First-principles data

Formula, Space group, System, Theory, Result
alpha-germanium selenide, "Pnma, #62", Ta replacing Ge, r2SCAN+rVV10, QTAIM charge of the Ta atom with the defect in the +3 charge state 1.81 e; QTAIM charge of the Ta atom with the defect in the +1 charge state 1.48 e; QTAIM charge of the Ta atom with the defect in the 0 charge state 1.32 e; QTAIM charge of the Ta atom with the defect in the -1 charge state 1.32 e; QTAIM charge of the Ta atom with the defect in the -2 charge state 1.26 e
ScAl7N8, Cm, "Ta on Sc's site, an ordered alloy", r2SCAN, QTAIM charge of the Ta atom with the defect in the +2 charge state 2.54 e; QTAIM charge of the Ta atom with the defect in the +1 charge state 2.20 e; QTAIM charge of the Ta atom with the defect in the 0 charge state 1.81 e; QTAIM charge of the Ta atom with the defect in the -1 charge state 1.37 e